According to HSE06, the point defect C_Si in α-quartz SiO2 (charge +1, spin 1/2, about C1 symmetry, nucleus: O with 2 Si at 1.60 to 1.62 Å, 2.58 Å from the atom with the most spin) has a l = 1 component of the spin population in the atom's PAW sphere of 0.044 electrons.

According to HSE06, the point defect Ru_Hf in monoclinic HfO2 [P21/c] (charge +1, spin 3/2, about C1 symmetry, nucleus: O with 1 Ru at 1.92 Å and 2 Hf at 2.21 to 2.23 Å, 1.92 Å from the atom with the most spin) has a l = 1 component of the spin population in the atom's PAW sphere of 0.151 electrons.